Simulation summary

transition-state theory on HSE06-D3(BJ)//r2SCAN+rVV10 predicts that the reaction [C2H3O2]* + HfI4 → I* + [C2H3O2]HfI3 at a full inhibitor layer of acetic acid (bound by AcOH + OH* → C2H3O2* + H2O; 3.4 per nm²) on amorphous SiO2 surface bearing 4.1 OH groups per nm² (1.45 nm² cell, gas at 10 Pa) (remark: not checked against measurements; one patch of a glass that a learned potential made; the slab has a lower form; with estimated vibrations) has a log10 of net reaction events per site per second at 150 °C, disregarding competing reactions of -12.2, a log10 of net reaction events per site per second at 250 °C, disregarding competing reactions of -7.3 and a log10 of net reaction events per site per second at 350 °C, disregarding competing reactions of -4.5.